{"compound": "orthorhombic antipolar Hf0.5Zr0.5O2 (space group No. 61, Pbca) containing cerium on 18.8% of its cation sites", "system": "fully relaxed Hf13Zr13Ce6O64 supercell, one special quasi-random structure", "method": "HSE06 on r2SCAN+rVV10 geometries", "remark": "not checked against measurements", "energy above the polar orthorhombic phase (Pca2_1) [meV per formula unit]": 2.4}
{"compound": "tetragonal P42/nmc phase of ZrO2 with Gd (6.25% of cation sites) and Si (3.12% of cation sites), charge-balanced by vacancies on 1.56% of the O sublattice", "system": "fully relaxed Zr29Gd2SiO63 supercell, one special quasi-random structure", "method": "HSE06 on r2SCAN+rVV10 geometries", "remark": "the same calculation in r2SCAN+rVV10 missed its lab check", "energy above the polar orthorhombic phase (Pca2_1) [meV per formula unit]": -27.2}
{"compound": "monoclinic (P21/c) ZrO2 with Sr on 6.25% of the cation sites and compensating vacancies on 3.12% of the O sites, with the dopants filling adjacent cation planes in turn, normal to the polar phase's c axis", "system": "stress-free, Zr30Sr2O62 cell", "method": "PBEsol", "remark": "not checked against measurements", "energy above the polar orthorhombic phase (Pca2_1) [meV per formula unit]": -39.0}
{"compound": "orthorhombic Pbca (antipolar) Hf0.5Zr0.5O2 doped with W at a 12.5% cation-site fraction, charge balanced by cation vacancies at a 6.25% cation-site fraction", "system": "fully relaxed Zr14Hf12W4O64 supercell, one special quasi-random structure", "method": "LDA", "remark": "not checked against measurements; the polar phase is strongly distorted", "energy above the polar orthorhombic phase (Pca2_1) [meV per formula unit]": -19.3}
{"compound": "La/Ce co-doped Hf0.5Zr0.5O2 (12.5/6.25 cat.%, antipolar o-phase, Pbca) with 3.12% of its O sites vacant for charge balance", "system": "fully relaxed Hf13Zr13La4Ce2O62 supercell, one special quasi-random structure", "method": "LDA", "remark": "not checked against measurements; the polar phase is strongly distorted; the antipolar phase is strongly distorted", "energy above the polar orthorhombic phase (Pca2_1) [meV per formula unit]": 2.8}
{"compound": "Y/Si co-doped HfO2 (6.25/3.12 cat.%, antipolar o-phase, Pbca) with 1.56% of its O sites vacant for charge balance", "system": "fully relaxed Hf29Y2SiO63 supercell, one special quasi-random structure", "method": "r2SCAN+rVV10", "remark": "not checked against measurements", "energy above the polar orthorhombic phase (Pca2_1) [meV per formula unit]": -10.4}
{"compound": "antipolar orthorhombic (Pbca) HfO2 with La on 6.25% of the cation sites and Nb on 6.25% of the cation sites", "system": "stress-free, one quasi-random Hf28La2Nb2O64 cell", "method": "LDA", "remark": "not checked against measurements", "energy above the polar orthorhombic phase (Pca2_1) [meV per formula unit]": -16.8}
{"compound": "6.25 cat.% Sn-doped tetragonal HfO2 (P42/nmc) with 1.56% uncompensated O vacancies per O site", "system": "fully relaxed Hf30Sn2O63 supercell, one special quasi-random structure", "method": "PBEsol", "remark": "the same calculation in r2SCAN+rVV10 missed its lab check; the tetragonal cell is distorted, and is tetragonal only on average", "energy above the polar orthorhombic phase (Pca2_1) [meV per formula unit]": 46.4}
{"compound": "m-ZrO2 (space group P21/c) with substitutional Gd at 12.5% and Ge at 6.25% of cation sites plus charge-compensating vacancies at 3.12% of O sites", "system": "fully relaxed Zr26Gd4Ge2O62 supercell, one special quasi-random structure", "method": "HSE06 on r2SCAN+rVV10 geometries", "remark": "not checked against measurements; the polar phase is strongly distorted", "energy above the polar orthorhombic phase (Pca2_1) [meV per formula unit]": -14.4}
{"compound": "orthorhombic Pbca (antipolar) Hf0.5Zr0.5O2 doped with Mo at a 12.5% cation-site fraction, charge balanced by cation vacancies at a 6.25% cation-site fraction", "system": "fully relaxed Zr14Hf12Mo4O64 supercell, one special quasi-random structure", "method": "r2SCAN", "remark": "not checked against measurements", "energy above the polar orthorhombic phase (Pca2_1) [meV per formula unit]": 20.5}
{"compound": "antipolar Pbca phase of HfO2 with Sc and Ta substituted on 12.5% and 12.5% of the cation sites, respectively", "system": "fully relaxed Hf24Sc4Ta4O64 supercell, one special quasi-random structure", "method": "r2SCAN", "remark": "not checked against measurements", "energy above the polar orthorhombic phase (Pca2_1) [meV per formula unit]": -14.7}
{"compound": "Fe:HfO2 in the antipolar Pbca phase, 12.5 cation% Fe, with compensating V_O on 3.12% of O sites", "system": "fully relaxed Hf28Fe4O62 supercell, one special quasi-random structure", "method": "HSE06 on r2SCAN+rVV10 geometries", "remark": "not checked against measurements; an electronic state is unsure", "energy above the polar orthorhombic phase (Pca2_1) [meV per formula unit]": 5.0}
{"compound": "non-polar orthorhombic (Pbcn) Hf0.5Zr0.5O2 with In on 12.5% of the cation sites and Nb on 12.5% of the cation sites", "system": "stress-free, one quasi-random Hf12Zr12In4Nb4O64 cell", "method": "PBEsol", "remark": "not checked against measurements", "energy above the polar orthorhombic phase (Pca2_1) [meV per formula unit]": 41.5}
{"compound": "tetragonal P42/nmc phase of Hf0.5Zr0.5O2 with Y (6.25% of cation sites) and Ge (3.12% of cation sites), charge-balanced by vacancies on 1.56% of the O sublattice", "system": "fully relaxed Zr15Hf14Y2GeO63 supercell, one special quasi-random structure", "method": "LDA", "remark": "the same calculation in r2SCAN+rVV10 missed its lab check", "energy above the polar orthorhombic phase (Pca2_1) [meV per formula unit]": -22.8}
{"compound": "tetragonal (P42/nmc) HfO2 with Al on 6.25% of the cation sites, Ce on 3.12% of the cation sites and compensating vacancies on 1.56% of the O sites", "system": "stress-free, one quasi-random Hf29Al2CeO63 cell", "method": "r2SCAN", "remark": "the same calculation in r2SCAN+rVV10 missed its lab check; the tetragonal cell is distorted, and is tetragonal only on average", "energy above the polar orthorhombic phase (Pca2_1) [meV per formula unit]": -4.2}
{"compound": "antipolar Pbca Hf0.5Zr0.5O2 co-doped with 6.25% Sc on the cation sublattice and 3.12% F on the anion sublattice", "system": "fully relaxed Hf15Zr15Sc2O62F2 supercell, one special quasi-random structure", "method": "r2SCAN+rVV10", "remark": "not checked against measurements", "energy above the polar orthorhombic phase (Pca2_1) [meV per formula unit]": -15.5}
{"compound": "non-polar orthorhombic (Pbcn) Hf0.5Zr0.5O2 with Nb on 12.5% of the cation sites and N on 6.25% of the anion sites", "system": "stress-free, one quasi-random Hf14Zr14Nb4O60N4 cell", "method": "r2SCAN+rVV10", "remark": "not checked against measurements", "energy above the polar orthorhombic phase (Pca2_1) [meV per formula unit]": 71.7}
{"compound": "tetragonal (P42/nmc) Hf0.75Zr0.25O2 with uncompensated O vacancies on 1.56% of the O sites", "system": "fully relaxed Hf24Zr8O63 supercell, one special quasi-random structure", "method": "r2SCAN+rVV10", "remark": "this method missed its lab check", "energy above the polar orthorhombic phase (Pca2_1) [meV per formula unit]": 64.2}
{"compound": "monoclinic (P21/c) ZrO2 with In on 3.12% of the cation sites and Ta on 3.12% of the cation sites", "system": "stress-free, one quasi-random Zr30InTaO64 cell", "method": "r2SCAN+rVV10", "remark": "not checked against measurements", "energy above the polar orthorhombic phase (Pca2_1) [meV per formula unit]": -31.9}
{"compound": "tetragonal (P42/nmc) ZrO2 with Gd on 6.25% of the cation sites, Ti on 3.12% of the cation sites and compensating vacancies on 1.56% of the O sites", "system": "stress-free, one quasi-random Zr29Gd2TiO63 cell", "method": "r2SCAN+rVV10", "remark": "this method missed its lab check", "energy above the polar orthorhombic phase (Pca2_1) [meV per formula unit]": -17.3}
{"compound": "t-phase ZrO2 (P42/nmc) with 6.25% Co (cation-site basis) and 3.12% compensating O vacancies (O-site basis)", "system": "fully relaxed Zr30Co2O62 supercell, one special quasi-random structure", "method": "HSE06 on r2SCAN+rVV10 geometries", "remark": "the same calculation in r2SCAN+rVV10 missed its lab check", "energy above the polar orthorhombic phase (Pca2_1) [meV per formula unit]": -10.3}
{"compound": "antipolar Pbca phase of Hf0.5Zr0.5O2 with Sc and Ta substituted on 12.5% and 12.5% of the cation sites, respectively", "system": "fully relaxed Hf12Zr12Sc4Ta4O64 supercell, one special quasi-random structure", "method": "PBEsol", "remark": "not checked against measurements", "energy above the polar orthorhombic phase (Pca2_1) [meV per formula unit]": -14.3}
{"compound": "antipolar orthorhombic (Pbca) Hf0.5Zr0.5O2 with Ca on 6.25% of the cation sites and Nb on 12.5% of the cation sites", "system": "stress-free, one quasi-random Hf13Zr13Nb4Ca2O64 cell", "method": "PBEsol", "remark": "not checked against measurements", "energy above the polar orthorhombic phase (Pca2_1) [meV per formula unit]": -12.5}
{"compound": "non-polar orthorhombic (Pbcn) HfO2 with Ce on 12.5% of the cation sites, with the dopants filling adjacent cation planes in turn, normal to the polar phase's b axis", "system": "no external stress, supercell composition Hf28Ce4O64", "method": "PBEsol", "remark": "not checked against measurements", "energy above the polar orthorhombic phase (Pca2_1) [meV per formula unit]": 55.0}